Computed values

- O on N's site beside O on N's site in free-standing monolayer h-BN: HSE (remark: depends on the cell's size; not checked against measurements) formation energy when neutral (from O2 gas and N2 gas) 0.88 eV
- Ru interstitial within a freestanding 2H-MoS2 monolayer: HSE (remark: the same atoms are lower as another defect; a hybrid suits the metal reservoir poorly; not checked against measurements) neutral-defect formation energy with μ_Ru from hcp Ru 4.70 eV